Simulation summary

With r2SCAN meta-GGA, we obtain for BaCu2O3 (Cmmm) a volume of 15 Å3/atom.